PBEsol predicts that GeSi8C in R3m, rhombohedral (at 4 GPa) has an atomic volume of 17.6 Å³ per atom.